First-principles data

At the r²SCAN level, Hf2OF5 [Immm] shows a computed bandgap energy of 0.0 eV.

At the HSE06 level, Pd2Sn3 [#164] shows a computed bandgap energy of 0.0 eV.

At the HISS+SOC level, Hf3Ti3CoSeS [#174] (-1.6% (0001) biaxial strain) shows a computed bandgap energy of 0.0 eV.

According to HSE06, TaAg3 [#225] has a computed bandgap energy of 0.0 eV.

According to GW (G0W0@PBEsol), Li2SnF6 [#150] has a computed bandgap energy of 9.6 eV.

At the r²SCAN level, La2Pt3ZnSn4 [P-4m2] (-1.5% biaxial strain in the (001) plane) shows a computed bandgap energy of 0.0 eV.

At the LDA level, Sr3Cr2O8 [#166] shows a computed bandgap energy of 0.0 eV.

According to mBEEF, VCd [#11] has a computed bandgap energy of 0.0 eV.

At the r2SCAN+SOC level, MnNiSi4 [#123] shows a computed bandgap energy of 0.0 eV.

At the PBEsol level, La2Sc3LuO9 [#156] (at the lattice parameters of La2Y3LuO9) shows a computed bandgap energy of 3.2 eV.

At the BLYP level, La3YAu4Pb4 [#12] shows a computed bandgap energy of 0.0 eV.

According to OFR2, Hf3TiC2S2 [P-3m1] (+1.2% biaxial strain in the (0001) plane) has a computed bandgap energy of 0.0 eV.

At the HSE03+SOC level, Pt2PbSi2 [#194] shows a computed bandgap energy of 0.0 eV.

According to PBEsol, LiAl2B6 [P6/mmm] has a computed bandgap energy of 0.0 eV.

At the CAM-B3LYP level, Cs2CuBrCl6 [I4/mmm] (+4.5% shear strain between [001] and [100]) shows a computed bandgap energy of 4.2 eV.

According to HSE06, Y4Hf3 [I4/mmm] (+1% biaxial strain in the (001) plane) has a computed bandgap energy of 0.0 eV.